First-principles data

According to ωB97X-D3(BJ), the gas-phase reaction SiCl(CH3)3 + Si(OH)(CH3)(OSiH3)2 → Si(CH3)(OSiH3)2(OSi(CH3)3) + HCl (second reactant: a molecular model of a silanol beside a methyl; surface modeled: a low-k organosilicate) has a reacting Si-Cl bond length in reactant 1 of 2.08 Å, a MBO(Si–Cl) for the reacting bond in the first reactant of 1.09, a first reactant's Hirshfeld charge on silicon of 0.39 e, a r(H-O) for the reacting bond of reactant 2 of 0.96 Å and a Mayer bond order of the reacting H-O bond in the second reactant of 0.93.
According to transition-state theory on HSE06-D3(BJ)//r²SCAN+rVV10, the reaction O-H* + Hf(NMe2)4 → O-Hf(NMe2)3* + HNMe2 (Hf(NMe2)4 = tetrakis(dimethylamido)hafnium) at a full inhibitor layer of trimethoxy(propyl)silane (bound by Si(nPr)(OMe)3 + H* → SiC5H13O2* + CH4O; 2.5 per nm²) on amorphous HfO2 with 6.7 OH/nm² (1.19 nm² surface unit cell, gas-phase pressure of 10 Pa) (remark: not checked against measurements; an unconfirmed saddle; one patch of a glass that a learned potential made; with estimated vibrations) has a log10 of the net rate per site in s⁻¹ at 150 °C, for this reaction in the absence of competing ones of -30.5, a log10 of the net rate per site in s⁻¹ at 250 °C, for this reaction in the absence of competing ones of -25.7 and a log10 of the net rate per site in s⁻¹ at 350 °C, for this reaction in the absence of competing ones of -22.4.